rhombohedral HgCd4S5 [R-3m] | hybrid DFT (HSE06) | calculated smallest direct gap: 0.812 eV
triclinic C7H5Br2NO2 [P-1], +3% [001] uniaxial strain | HSE06+D3(BJ) | calculated smallest direct gap: 3.861 eV | hole mass (harmonic mean over directions): 3.320 m_e
hexagonal SrCsCO3F [P-6m2] | rev-vdW-DF2 | calculated smallest direct gap: 4.014 eV
B2S2O9 [C2], +1.5% biaxial strain in the (001) plane, other dimensions held | DFT (LDA) | calculated smallest direct gap: 7.222 eV
orthorhombic BaSiO3, ε_biax = +2.4% in the (001) plane | DFT (LDA) | calculated smallest direct gap: 4.484 eV
triclinic PdZrHfS6 [P1], ε_biax = +2% in the (010) plane | HSEsol | calculated smallest direct gap: 1.592 eV
MgAgInTe3 [Cm] | evGW0@PBEsol | calculated smallest direct gap: 1.232 eV
hexagonal CdSnSeTe [P63mc], cell parameters taken from SnZnSeTe | hybrid DFT (HSE06) | calculated smallest direct gap: 1.152 eV | hole mass (harmonic mean over directions): 0.339 m_e